Simulation summary

compound; space group; system; method; result
Bi6Sb4SeS; C2/m; -; r²SCAN; compression modulus 58 GPa
Al2In2As3Sb; P3m1; -; AM05; calculated HOMO-LUMO gap 0.116 eV
pyrochlore Pt2Tl2O7; -; lead substituting for thallium (Pb_Tl), 1 in 8; PBEsol; substitutional energy -0.25 eV
MnP-type tungsten monophosphide(110) surface; Pnma; 8.4 Å film; PET-OMat-S (machine-learned potential); surface energy per unit area 2.14 J/m2
GdTe3 (gadolinium tritelluride); Cmcm; two-dimensional (2D) nanosheet, 1 layer; rVV10+SOC; calculated energy gap 0.00 eV
Al2Cu8Pt3Co; Pm; -; PBEsol; "D_calc 11.24 g/cm^3; mean NN distance 2.524 Å; a 4.624 Å; b-axis lattice constant 2.681 Å; c-axis lattice parameter 14.46 Å; cell angle beta (conventional cell) 96.23 deg"
ZnAuYLa(110) surface; P4mm; 10.2 Å film; r2SCAN+SOC; WF 3.16 eV
Ga2In4AsSb5; P3m1; mercury substituting for indium (Hg_In) (site 2 of 4), 1 in 12; LDA; substitutional energy 0.63 eV